Simulation summary

r2SCAN molecular dynamics run on NH₂/NH-bearing β-Si₃N₄(0001) (6.0 and 6.0 per nm² respectively) after 4.0 exchanges per nm² of NH₂ for Cl, one impact of a neutral 25 eV Ar atom, along the surface normal, aiming point 0.1 Å from the uppermost Si atom, trajectory missing H 0.8 Å above the top by 0.53 Å and N at the top by 0.93 Å, 0 K slab, depth d > 0 below the host's highest atom, d < 0 above it (remark: the total energy wasn't well conserved; one trajectory, not a mean) finished: kinetic energy of the projectile (at 1.2 fs) = 25.01 eV, kinetic energy of the projectile (at 7.1 fs) = 24.95 eV, kinetic energy of the projectile (at 13 fs) = 24.18 eV, kinetic energy of the projectile (at 18.9 fs) = 20.24 eV, kinetic energy of the projectile (at 24.8 fs) = 14.34 eV, kinetic energy of the projectile (at 26.3 fs) = 13.12 eV